[PET-OMat-S (machine-learned potential)] trigonal MgGeN2 (P3m1), +0.8% uniaxial strain along [0001]: volume = 12.4 Å³ per atom
[HSE06@PBE] WMoTe4, isolated sheet, +1.6% biaxial strain in its plane: computed band gap = 1.53 eV
[DFT-PBEsol] tetragonal YPd3Ge (P4mm): volume = 17.8 Å³ per atom
[DFT-PBEsol] rock-salt SnSe (Fm-3m) (remark: doubtful): shear modulus (Hill average) = 32.75 GPa, Young's modulus (Hill average) = 82.36 GPa, elastic constant C44 = 18.71 GPa, Poisson's ratio (Hill average) = 0.258, longitudinal speed of sound in a polycrystal = 3.999 km/s, transverse speed of sound in a polycrystal = 2.285 km/s [observed: SnSe (Pnma): Poisson's ratio = 0.37 (ultrasonic pulse echo), transverse speed of sound = 1250 m/s (ultrasonic pulse echo); SnSe (α, Pnma): shear modulus = 16 GPa, Young's modulus = 39 GPa, longitudinal speed of sound = 2717 m/s, or 2.717 km/s]